Formula & System & Method & Remark & Infrared intensity per cell for polarization perpendicular to the surface [km/mol] \\
\hline
hydroxylated (101) face of α-cristobalite SiO$_2$ with 4.9 OH nm⁻² present as single silanols & band of the bend of CH bonded to two C and Ru (mixed with the C-C stretch of CH bonded to two C and Ru; the 4th highest in wavenumber of 5 such; 2 modes per cell) at the reacting site before the step O-Ru(C5H5)* + H2O + H2O → O-Ru(OH)* + CpH + H2O (earlier: RuCp2 binds at O-H and loses Cp as CpH), slab model with a cell area of 1.6 nm² & rev-vdW-DF2 & not checked against measurements & 26 \\